Simulation summary

- Sc3Rh2Al [P4/mmm]: PBEsol volume 17.1 Å³/atom
- monoclinic GaIn2Sc2N5 [#12]: r2SCAN volume 11.5 Å³/atom
- LuSc3H4O4Se4 [Cm]: MACE-MPA-0+D3(BJ) (machine-learned potential) formation energy -2.04 eV/atom
- monoclinic Mg8Si3GeO16 [#6]: rigid-ion Morse (force field) transverse speed of sound in a polycrystal 4.152 km/s, elastic Debye temperature 625.2 K
- monoclinic Nb2FeS6 [#12], ultrathin sheet, 1-layer slab: PBEsol work function 5.65 eV
- monoclinic In3Au6Sb2 [#14], (001) surface, 4.9 Å thick layer: rev-vdW-DF2 (remark: doubtful: it includes the strain energy of another functional's geometry) surface energy 0.59 J/m2
- hexagonal NiTaGe [#189], neutral tantalum on the nickel site (Ta_Ni), pure-element reservoirs, 27-atom supercell: MACE-MPA-0 (machine-learned potential) formation energy 0.76 eV
- monoclinic Ag2Y2Te3S [#8]: HSE06 calculated band gap 1.20 eV
- cubic NiFr2Cl6 [#225], (110) surface, 14.5 Å thick layer: HISS+SOC (remark: doubtful: it includes the strain energy of another functional's geometry) surface energy 0.10 J/m2
- tetragonal CuPt3Ba2Ge4 [#115], neutral platinum on the germanium site (Pt_Ge) (site 2 of 3), 30-atom supercell: PBEsol density of states within about 0.4 eV of the Fermi level 0.536 states/eV per atom
- orthorhombic AlPtY [#62], (010) surface, 8.7 Å thick layer: PBEsol calculated band gap 0.00 eV
- rhombohedral ordered Ta0.5Nb0.5C [#160], neutral vacancy on the carbon sublattice (V_C) (site 2 of 2), 28-atom supercell: r2SCAN-L density of states within about 0.4 eV of the Fermi level 0.270 states/eV per atom
- monoclinic Ni4Pd [#12], (100) surface, 3.6 Å thick layer: PBEsol+SOC magnetic moment 0.65 μB/atom
- orthorhombic AuV5 [#65], (100) surface, 4.4 Å thick layer: MACE-MPA-0 (machine-learned potential) surface energy 2.08 J/m2
- rhombohedral Al4PtCo2Ru [#166]: HSE06 calculated band gap 0.00 eV
- monoclinic Al2Au4Sr3 [#12]: PBEsol lowest optical phonon at the zone centre (negative if imaginary) 46.29 cm⁻¹
- Sr2AlNbO6 [Fm-3m], As substituting for Al, 1 in 4: r2SCAN calculated widest gap near the Fermi level 1.395 eV, calculated gap between filled and empty levels 1.395 eV
- Pt3Si [C2/m], Ni substituting for Pt (site 1 of 3), 1 in 24: PET-OMat-S (machine-learned potential) substitution energy 0.16 eV
- hexagonal AlMn4C2As [#187], silicon substituting for carbon (Si_C), 1 in every 8 substituted: PBEsol lattice constant a 2.999 Å, lattice constant c 11.40 Å, mean distance from the doped site to its 6 nearest neighbours 2.277 Å, change in volume per atom 3.607 %
- Zr2GaN [R-3m]: HSEsol density of states within about 0.4 eV of the Fermi level 0.304 states/eV per atom
- tetragonal Al3Ga3P4As2 [#115], mercury substituting for gallium (Hg_Ga) (next to 4 As), 1 in every 12 substituted: PBEsol substitution energy 1.53 eV
- Ta5Ti3C8 [R3m], Si substituting for C (site 8 of 8), 12.5% Si: r2SCAN density of states within about 0.4 eV of the Fermi level 0.354 states/eV per atom
- monoclinic In5P2As2Sb [#8]: HSE06 shortest distance between two atoms 2.556 Å
- monoclinic Ga2Ru2La2C [#12], (010) surface, 10.6 Å thick layer: PBEsol surface energy 1.70 J/m2